Calculated properties

Formula  System  Theory  Remark  Mean Ir-Ru nearest-neighbour distance for bonds between added atoms and the substrate [Å]
fcc Ir(111) under a thin melt-quenched Ru layer  layer of 31 atoms per nm², mean of 2 samples, 102 Å² surface cell  r2SCAN meta-GGA  a learned potential made the layer  2.68